Calculated properties

With LDA, we obtain for wurtzite AlN with In on 12.5% of the cation sites and Y on 12.5% of the cation sites (stress-free, one quasi-random Al36In6Y6N48 cell, uniform polarization reversal through the layered hexagonal structure) (remark: not checked against measurements) a switching barrier of 217.5 meV per formula unit, an energy of the reversed state relative to the start, with the dopants left in place of 0.7 meV per formula unit and a spontaneous polarization (half the charge switched along c) of 122.4 μC/cm².

With r2SCAN + Landauer transport, we obtain for Mg replacing Cu at the (211) twin in θ-phase CuAl2 (2.71 solute atoms per nm²) (remark: this method missed its lab check on pure metals' clean boundaries; may include another fault beside the boundary; a lower, rearranged form isn't counted; may not be converged) a specific resistance added to the clean boundary's of 0.066 fΩ m², a specific resistance of 0.980 fΩ m², a mean electron reflection probability of 48.2 % and a Landauer conductance per area of 0.4921 ×10¹⁵ S/m².

Calculations on Cu impurity at the bcc-Mo Σ11(113)[1-10] STGB (one solute atom per 0.99 nm²) with r²SCAN (remark: only its sign was checked against measurements) yield a Rice-Wang change in the work of separation per solute atom (negative if embrittling) (solute at its most stable site on either fracture surface) of -0.42 eV and a change in the work of separation per area (solute at its most stable site on either fracture surface) of -0.07 J/m².

Calculations on an F atom (in F5W; bonded to W, and to Zn of the surface) of the adsorbed product of the step WF6 → WF5* + F* on clean (10-10) surface of wurtzite ZnO (coverage 0.75 per nm²) with r2SCAN on r2SCAN+rVV10 geometries (remark: the product may have lower forms) yield a Bader charge of F (ground state) of -0.69 e.